Simulation summary

We ran r2SCAN+rVV10 on the reaction O-Hf(NEt2)3* + H2O → O-Hf(NEt2)2(OH)* + HNEt2 (co-reactant's ligand exchange; following O-H* + Hf(NEt2)4 → O-Hf(NEt2)3* + HNEt2; the grafted Hf is bonded to two O of the surface) on hydroxylated HfO₂ (monoclinic) (1̄11), 2.3 terminal + 2.3 bridging OH/nm^2 (slab model with a 1.31 nm² lateral cell) (remark: not checked against measurements; includes a rearrangement after desorption) and found that its desorption energy of the gaseous product is -0.76 eV.

We ran rev-vdW-DF2//r2SCAN+rVV10 on the reaction SiH4(g) + Cl* → H* + SiH3Cl(g) (exchange with a surface group; the two bonds swap partners) at a surface Si atom on Cl-covered Si(001)-2×1 (slab model with a 2.36 nm² lateral cell) (remark: not checked against measurements; includes a rearrangement after desorption) and found that its desorption energy of the gaseous product is -0.10 eV.

When the etch step (*O)3ZrF + HF(g) + H2O(g) → (*O)2ZrF2···*OH + H2O(g) (HF adding across the Zr-O back bond, with H2O as the proton's relay; Zr in place of the reacting Si atom) on single-silanol-terminated (101) surface of α-cristobalite SiO₂ with a hydroxyl density of 4.9 nm⁻² (simulation box with 1.63 nm² in-plane area) is calculated with RPBE//r2SCAN+rVV10 (remark: not checked against measurements; a better way to the gas may need less), the desorption energy of the gaseous product is 0.48 eV.

We ran RPBE//r2SCAN+rVV10 on the reaction BH2* + H* → BH* + H2(g) (elimination from an adsorbed fragment; the group's H leaves with the other site's H) at the two atoms of one dimer (Ge-BH2 and Ge-H) on otherwise H-passivated Si(001)-2×1 surface (slab model with a 2.36 nm² lateral cell) (remark: not checked against measurements; other bonds change too; the surface rearranged as it relaxed) and found that its desorption energy of the gaseous product is -0.01 eV.

We ran rev-vdW-DF2//r2SCAN+rVV10 on the etch step *Sr + *OH + HF(g) → *Sr-F + H2O(g) (HF turning OH into H2O, with its F going to Sr) on hydroxylated tetragonal SrTiO3(001), SrO-ended, with 3.3 OH that bridge two Sr and 3.3 lattice OH per nm² (periodic surface cell, 1.21 nm² in area) (remark: not checked against measurements; a better way to the gas may need less; the surface is metastable, as it has a lower form) and found that its desorption energy of the gaseous product is 1.23 eV.

When the etch step *MoOCl2 + *Cl → MoOCl3(g) (the Mo is an adatom, and takes Cl from the terrace) on Mo(110) with 5.4 Cl/nm² on the terrace (periodic surface cell, 1.12 nm² in area) is calculated with r2SCAN+rVV10 (remark: not checked against measurements; a structure isn't fully relaxed; the open-shell product is less sure), the desorption energy of the gaseous product is 4.81 eV.

When the etch step *TiF2 + *O + HF(g) + HF(g) → *TiF2-F + *O-H + HF(g) (HF splitting its H-F bond over TiF2 and O, with a second HF as the proton's relay) on F-terminated rutile TiO₂(110) with terminal and bridging fluorine densities of 5.2 and 5.2 nm⁻², respectively (1.15 nm² cell, site where one titanium atom initially has bonds of 1.86, 1.90, 1.90 and 2.02 Å to oxygen and 1.97 and 1.97 Å to fluorine) is calculated with RPBE//r2SCAN+rVV10 (remark: not checked against measurements; a better way to the gas may need less; sensitive to the slab's thickness; the surface is metastable, as it has a lower form), the desorption energy of the gaseous product is -0.08 eV.

We ran RPBE//r2SCAN+rVV10 on the etch step (*N)2(*NH)Si(NH2) + HF(g) + HF(g) → (*N)(*NH)SiF(NH2) + *NH + HF(g) (HF breaking the Si-N back bond (to *N), with a second HF as the proton's relay) on a-Si₃N₄ surface at coverages of 4.3 nm⁻² for NH₂ and 4.3 nm⁻² for NH (initial d(Si-N) = 1.71, 1.71, 1.81, 1.85 Å at the reacting Si, 1.81 Å bond broken, cell area 1.16 nm²) (remark: not checked against measurements; a better way to the gas may need less; its edge-sharing tetrahedra may be unusually reactive; one patch of a glass that a learned potential made; one site of one small amorphous model; the surface is metastable, as it has a lower form) and found that its desorption energy of the gaseous product is 0.30 eV.

We ran ωB97M-V//r2SCAN+rVV10 on the reaction O-H* + Zr(NMe2)4 → O-Zr(NMe2)3* + HNMe2 (first ligand exchange) on hydroxylated monoclinic ZrO₂(001) surface with a bridging OH density of 7.5 nm⁻² (slab model with a 1.07 nm² lateral cell) (remark: not checked against measurements; includes a rearrangement after desorption; other bonds change too) and found that its desorption energy of the gaseous product is 0.01 eV.

We ran rev-vdW-DF2//r2SCAN+rVV10 on the etch step *Ni + *F → NiF(g) (the Ni is an adatom, and takes F from the terrace) on NiAl(110) with 1.1 F per nm² on its terrace (periodic surface cell, 0.92 nm² in area) (remark: not checked against measurements; the open-shell product is less sure) and found that its desorption energy of the gaseous product is 3.78 eV and its desorption energy of the gaseous product (from its lowest adsorbed form found) is 4.11 eV.

When the etch step *IrCl2 + *Cl → IrCl3(g) (the Ir is an adatom, and takes Cl from the terrace) on Ir(111) with 1.0 Cl/nm² on the terrace (periodic surface cell, 1.02 nm² in area) is calculated with r2SCAN+rVV10 (remark: not checked against measurements; other bonds change too; the open-shell product is less sure), the desorption energy of the gaseous product is 4.38 eV and the desorption energy of the gaseous product (from its lowest adsorbed form found) is 4.71 eV.

We ran rev-vdW-DF2//r2SCAN+rVV10 on the etch step *OH + *OH → *O + H2O(g) (H2O forming from OH and a neighbouring OH; once the site has reacted with 2 HCl) on pristine NiO(100) surface (periodic surface cell, 1.38 nm² in area) (remark: not checked against measurements; no Hubbard U) and found that its desorption energy of the gaseous product is -0.04 eV.

We ran rev-vdW-DF2//r2SCAN+rVV10 on the etch step *RuO3 + *Cl → RuO3Cl(g) (the Ru is an adatom, and takes Cl from the terrace) on Ru(0001) with 1.0 Cl/nm² on the terrace (periodic surface cell, 1.01 nm² in area) (remark: not checked against measurements; a structure isn't fully relaxed; its electronic state is in doubt; the open-shell product is less sure) and found that its desorption energy of the gaseous product is 5.58 eV.

We ran r2SCAN+rVV10 on the etch step *GaCl2 + *N + HF(g) + HF(g) → *GaCl2-F + *N-H + HF(g) (HF splitting its H-F bond over GaCl2 and N, with a second HF as the proton's relay) on GaN(0001), with three Cl for every four top Ga atoms (periodic surface cell, 1.05 nm² in area) (remark: not checked against measurements; a better way to the gas may need less; other bonds change too; the polar slab has an unscreened field; the product isn't quite the equation's) and found that its desorption energy of the gaseous product is 0.21 eV.

When the etch step *AlF2 + *F → AlF3(g) (the Al is an adatom, and takes F from the terrace) on RuAl(110) with 9.0 F per nm² on its terrace (1.00 nm² cell) is calculated with r2SCAN+rVV10 (remark: not checked against measurements; other bonds change too; r2SCAN+rVV10's magnetism here may be an artefact), the desorption energy of the gaseous product is 1.94 eV.

When the etch step *RhBr2 + *Br → RhBr3(g) (the Rh is an adatom, and takes Br from the terrace) on Rh(111) with 4.0 Br/nm² on the terrace (periodic surface cell, 0.99 nm² in area) is calculated with r2SCAN+rVV10 (remark: not checked against measurements; r2SCAN+rVV10's magnetism here may be an artefact; the open-shell product is less sure; the product is barely a minimum), the desorption energy of the gaseous product is 4.58 eV.